First-principles data

Hf₂PdCu in P4/mmm, #123, Zr replacing Hf, 1-in-16 replacement by DFT (r2SCAN) → substitution energy E_sub -0.04 eV
ordered In₀.₇₅Ga₀.₂₅As₀.₂₅Sb₀.₇₅ in R3m, #160, Si replacing In (next to 3 As and 1 Sb), 1-in-12 replacement by vdW-DF3-opt2 → substitution energy E_sub 1.20 eV